Ag1 Al4 Cu1 (11-20) surface in P3m1, 4.2 Å thin film / HSE06 (remark: doubtful: the cells may differ in a second way, such as a distortion that only some of them made, so their differences needn't come from the stated change) / workfunction: 4.21 eV
Ga2 Sn1 Y5 in Fmmm, neutral Sn_Ga, relative to the pure elements, supercell of 32 atoms / SevenNet-0 (machine-learned potential) / formation energy E_f: -0.42 eV
Ba1 Pb2 S3 in P-3m1 / HSE06 / computed widest gap in the density of states around EF: 1.859 eV / computed electronic gap between occupied and empty levels: 1.859 eV
Cu3 Si1 Te4 in I-42m, Co_Cu (site 2 of 2), substituted fraction x = 1/12 / r2SCAN / density of states N(E) averaged over approximately EF ± 0.4 eV: 0.391 states/eV per atom / spin polarization around the Fermi energy: 5.14 % / total spin magnetic moment of the cell: 2.467 Bohr magnetons / max. atomic spin moment ms: 2.192 Bohr magnetons
In3 Pd2 Pt1 Ti3 in P-62m / BEEF-vdW / density of states N(E) averaged over approximately EF ± 0.4 eV: 0.723 states/eV per atom / spin polarization around the Fermi energy: 12.06 % / max. atomic spin moment ms: 0.464 Bohr magnetons
O4 Pb3 in Pbam, As_Pb (site 1 of 2), substituted fraction x = 1/12 / SOGGA (remark: doubtful: it includes the strain energy of another functional's geometry) / ΔE_sub: -0.65 eV
ZnMoO4, B substituting for Zn in a sheet, 1 in 6 / PBEsol (remark: doubtful: the cell isn't fully relaxed) / ΔE_sub: -0.20 eV
Hf2 Se3 Ta1 Te3 in P3m1, neutral Te_i, 36 atoms per supercell / TM (remark: doubtful: a reported test of magnetic order or of stability may not show what is said of it) / density of states N(E) averaged over approximately EF ± 0.4 eV: 0.322 states/eV per atom
Co2 Pt1 Te6 (10-10) surface in P-31m, 11.6 Å thin film / HISS (remark: doubtful: it includes the strain energy of another functional's geometry) / γ_surf: 0.90 J/m²
Sr3In2P4 in Pnnm / HSE06 / formation energy from the elements: -0.93 eV atom⁻¹
Cu2CdSnS3Se in Cm, neutral Cu vacancy, 32-atom cell, from the pure elements / HSE06 (remark: doubtful: it includes the strain energy of another functional's geometry) / formation energy E_f: 1.53 eV
B1 In1 Ir3 in R-3m, Tl_In, substituted fraction x = 1/7 / r2SCAN+SOC (remark: doubtful: it includes the strain energy of another functional's geometry) / ΔE_sub: 1.52 eV
Cs2 H1 Pb1 Sb1 (010) surface in P21/m, 9.3 Å thin film / HISS / CBM depth below vacuum: 2.45 eV
In1 Pd3 (100) surface in Pmmn, 6.9 Å thin film / PBEsol / workfunction: 4.86 eV
Ag1 In1 Sn1 Zr1 in Pmmm / HSE06 / atomic volume: 21.0 Å³ per atom
TaW4Mo in P21/m, (001) surface, 15.5 Å film / LDA / density of states N(E) averaged over approximately EF ± 0.2 eV: 0.571 states/eV per atom
VMo2TaS8 in P3m1, neutral Ta-on-Mo antisite (site 2 of 2), 36-atom cell / rVV10 (remark: doubtful) / density of states N(E) averaged over approximately EF ± 0.4 eV: 0.391 states/eV per atom / spin polarization around the Fermi energy: -12.30 % / total spin magnetic moment of the cell: 2.745 Bohr magnetons
Ru2PtAg in Cm, neutral Ru-on-Pt antisite, 36-atom cell / PBEsol / density of states N(E) averaged over approximately EF ± 0.4 eV: 0.884 states/eV per atom
MgGa2Se2Te2 in P1 / r2SCAN / atomic volume: 29.1 Å³ per atom
La4 S5 Se1 Te2 in P1 / r2SCAN / atomic volume: 26.1 Å³ per atom
Hf1 N2 Zr3 in Amm2 / r2SCAN / length of lattice vector a: 3.290 angstrom / lattice parameter b: 7.661 angstrom / c-axis lattice parameter: 7.591 angstrom / crystallographic density Dx: 8.335 g cm⁻³ / mean nearest-neighbour (NN) spacing: 2.249 angstrom / minimum distance between any two atoms: 2.231 angstrom
Rh4NiZn in C2/m, (010) surface, 7.9 Å film / r2SCAN / γ_surf: 2.57 J/m²
Hf1 Mg4 O8 Sn1 in F-43m, neutral V_O (next to 3 Mg and 1 Sn), 28 atoms per supercell / DD-r2SCANH / computed widest gap in the density of states around EF: 4.159 eV / computed electronic gap between occupied and empty levels: 4.159 eV
Y2Fe2CSn2 in C2/m / r2SCAN / density of states N(E) averaged over approximately EF ± 0.4 eV: 0.553 states/eV per atom